DFT results

## (1 1 0) GaSrSb surface in Pnma, film 8.3 angstroms in thickness
GGA-PBEsol results
density of states within about 0.2 eV of the Fermi level: 0.213 states/eV per atom

## (1 1 0) Ga5Co4Rh surface in P4/mmm, film 4.1 angstroms in thickness
PBEsol+SOC results
density of states within about 0.2 eV of the Fermi level: 1.389 states/eV per atom
largest spin moment on one atom: 0.845 μB
largest orbital moment on one atom, in size: 0.050 μB

## Zr4PtAg in P4/mmm
GGA-PBEsol results
density of states within about 0.2 eV of the Fermi level: 0.540 states/eV per atom
shear modulus (Hill average): 52.53 GPa
Young's modulus (Hill average): 138.9 GPa
elastic constant C11: 203.8 GPa
elastic constant C12: 89.67 GPa
elastic constant C13: 109.5 GPa

## RhSc4Mg3 in P4/mmm
r2SCAN+D3(BJ)-ATM results
density of states within about 0.2 eV of the Fermi level: 0.818 states/eV per atom
largest spin moment on one atom: 0.306 μB

## NbPtGe in P-6m2, (11-20) surface, 12.9 Å film
MS-PBEl results
remark: doubtful
density of states within about 0.2 eV of the Fermi level: 0.639 states/eV per atom

## (0 0 1) Sc2SbS surface in Pnma, film 6.5 angstroms in thickness
GGA-PBEsol results
density of states within about 0.2 eV of the Fermi level: 1.137 states/eV per atom

## CoTe (cobalt(II) telluride) in P4/nmm, two-dimensional crystal, number of layers: 2
HSE results
density of states within about 0.2 eV of the Fermi level: 0.746 states/eV per atom

## (1 1 0) FeMn4Ta5 surface in P4/mmm, film 8.6 angstroms in thickness
HISS results
density of states within about 0.2 eV of the Fermi level: 0.306 states/eV per atom
spin polarisation near the Fermi level: -12.01 %
largest spin moment on one atom: 3.576 μB